DFT results

Calculations on the removal of one surface atom as ZrF(g) on F-covered ZrN(100) at a coverage of 7.2 F atoms/nm², starting from the clean surface (0.84 nm² cell) with rev-vdW-DF2//r²SCAN+rVV10 (remark: not checked against measurements; an upper bound) yield a lowest removal energy found among the sites, with any ligands supplied by the surface of 8.01 eV.
With rev-vdW-DF2, we obtain for the reaction Al(dmap)(CH3)* → Al(CH3)* + dmap* on Al/Cu-terminated η2-CuAl(001) (axes b < c < a) (dmap: 1-dimethylamino-2-propoxide) (remark: this method missed its lab check; DFT didn't follow the whole path) an ETS − EIS, with the adsorbed reactant as initial state of 0.88 eV.
With RPBE//r²SCAN+rVV10, we obtain for the reaction Mg(C5H5)2(g) → MgC5H5* + C5H5* (dissociative adsorption; MgC5H5 goes to the Ga atom and C5H5 to the N atom) at two top atoms that face each other across a trough (bare Ga and bare N) on GaN(11-20) surface without adsorbates (1.14 nm² cell) (remark: r2SCAN+rVV10 missed its lab check on barriers; a higher saddle may lie on the way; a lower path may exist; crowded by its periodic images; one fragment hasn't reached its own site; the saddle covers only a later part of the step; the saddle covers only part of the step) a reverse barrier of 1.43 eV.
Calculations on a Cl atom (in Cl2HSi; bonded to Si) of reacted SiHCl3 (split into Cl2HSi (on N and Si) and Cl (on Si)) on bare β-Si3N4(0001) (coverage 0.67 per nm²) with r²SCAN ΔSCF on r²SCAN+rVV10 geometries (remark: its lab check passed, but had no case like this; the surface is metastable, as it has a lower form; other products may be lower) yield a BE(Cl 2p3/2) relative to E_vac of the surface prior to adsorption (single-line experimental calibration) of 206.05 eV.